First-principles data

compound, space group, method, result
Co3CuAl4, P4/mmm, r2SCAN, maximum ρλ over the transport axes 19.3 ×10⁻¹⁶ Ω m²
GaMn2Hf3, "P4/mmm, #123", r2SCAN, maximum ρλ over the transport axes 45.0 ×10⁻¹⁶ Ω m²
RuTiYSi2, "I-4m2, #119", r2SCAN, maximum ρλ over the transport axes 39.9 ×10⁻¹⁶ Ω m²
ZnPt3Sr2As4, "P-4m2, #115", r2SCAN, maximum ρλ over the transport axes 63.6 ×10⁻¹⁶ Ω m²
InRhMg2, "I-4m2, #119", r2SCAN, maximum ρλ over the transport axes 18.1 ×10⁻¹⁶ Ω m²
ScNiPt2, P4/mmm, r2SCAN, maximum ρλ over the transport axes 16.0 ×10⁻¹⁶ Ω m²; current spin polarization -11 %
ScZr2Fe4Ge4, Immm, r2SCAN, maximum ρλ over the transport axes 48.9 ×10⁻¹⁶ Ω m²
Ga4AuRh, "Imma, #74", r2SCAN, maximum ρλ over the transport axes 13.4 ×10⁻¹⁶ Ω m²